Computed values

Tl2Au2P2Se6 (C2/m), 197Au Mössbauer spectrum by r2SCAN+rVV10 → nuclear quadrupole splitting of Au -4.76 mm/s, EFG V_zz (Au) -44.7 ×10²¹ V/m², Au quadrupolar asymmetry parameter η_Q 0.19
Au1 Ca3 Cu1 (C2/m, no. 12), 197Au Mössbauer spectrum by DFT-r2SCAN → nuclear quadrupole splitting of Au -1.50 mm/s, EFG V_zz (Au) -14.0 ×10²¹ V/m², Au quadrupolar asymmetry parameter η_Q 0.20
Al2 Au1 Pt9 (P4/mmm, no. 123), 197Au Mössbauer spectrum by DFT-r2SCAN → nuclear quadrupole splitting of Au 0.38 mm/s, EFG V_zz (Au) 3.59 ×10²¹ V/m², Au quadrupolar asymmetry parameter η_Q 0.00
Ir1 Na2 O6 Y1 (P21/c, no. 14), 193Ir Mössbauer spectrum by DFT-r2SCAN → nuclear quadrupole splitting of Ir -1.12 mm/s, EFG V_zz (Ir) -6.35 ×10²¹ V/m², Ir quadrupolar asymmetry parameter η_Q 0.97
TbIrGe (Pnma), 193Ir Mössbauer spectrum by DFT-r2SCAN → nuclear quadrupole splitting of Ir 2.40 mm/s, EFG V_zz (Ir) 13.9 ×10²¹ V/m², Ir quadrupolar asymmetry parameter η_Q 0.86
Co2 Ir1 Sc3 Sn3 (P-62m, no. 189), 193Ir Mössbauer spectrum by DFT-r2SCAN → nuclear quadrupole splitting of Ir 4.38 mm/s, EFG V_zz (Ir) 28.4 ×10²¹ V/m², Ir quadrupolar asymmetry parameter η_Q 0.05
CaAuZn2Al (Imm2), 197Au Mössbauer spectrum by DFT-r2SCAN → nuclear quadrupole splitting of Au -1.12 mm/s, EFG V_zz (Au) -10.3 ×10²¹ V/m², Au quadrupolar asymmetry parameter η_Q 0.36
TiRhAuZn (P4mm), 197Au Mössbauer spectrum by DFT-r2SCAN → nuclear quadrupole splitting of Au -0.57 mm/s, EFG V_zz (Au) -5.40 ×10²¹ V/m², Au quadrupolar asymmetry parameter η_Q 0.00
Au1 In3 La2 (Pmm2, no. 25), 197Au Mössbauer spectrum by DFT-r2SCAN → nuclear quadrupole splitting of Au 4.29 mm/s, EFG V_zz (Au) 40.3 ×10²¹ V/m², Au quadrupolar asymmetry parameter η_Q 0.13
ordered La3IrSe1.5S0.5 (C2/m, no. 12), 193Ir Mössbauer spectrum by r2SCAN+rVV10 → nuclear quadrupole splitting of Ir -1.84 mm/s, EFG V_zz (Ir) -11.4 ×10²¹ V/m², Ir quadrupolar asymmetry parameter η_Q 0.56
Au1 Ca2 Zn2 (C2/m, no. 12), 197Au Mössbauer spectrum by DFT-r2SCAN → nuclear quadrupole splitting of Au 1.42 mm/s, EFG V_zz (Au) 11.9 ×10²¹ V/m², Au quadrupolar asymmetry parameter η_Q 0.88
Ag3 Cl7 Ir1 (Cm, no. 8), 193Ir Mössbauer spectrum by r2SCAN+rVV10 → nuclear quadrupole splitting of Ir -2.31 mm/s, EFG V_zz (Ir) -13.7 ×10²¹ V/m², Ir quadrupolar asymmetry parameter η_Q 0.75
Au2 F7 K1 (C2/c, no. 15), 197Au Mössbauer spectrum by DFT-r2SCAN → nuclear quadrupole splitting of Au -2.75 mm/s, EFG V_zz (Au) -24.0 ×10²¹ V/m², Au quadrupolar asymmetry parameter η_Q 0.69
Al1 Au1 Yb1 (Pnma, no. 62), 197Au Mössbauer spectrum by DFT-r2SCAN → nuclear quadrupole splitting of Au 2.24 mm/s, EFG V_zz (Au) 20.1 ×10²¹ V/m², Au quadrupolar asymmetry parameter η_Q 0.54
Au1 Ga2 Y5 (I4/mcm, no. 140), 197Au Mössbauer spectrum by DFT-r2SCAN → nuclear quadrupole splitting of Au -0.67 mm/s, EFG V_zz (Au) -6.35 ×10²¹ V/m², Au quadrupolar asymmetry parameter η_Q 0.00
Ir1 La1 Ni4 (Cmmm, no. 65), 193Ir Mössbauer spectrum by DFT-r2SCAN → nuclear quadrupole splitting of Ir -4.18 mm/s, EFG V_zz (Ir) -24.7 ×10²¹ V/m², Ir quadrupolar asymmetry parameter η_Q 0.78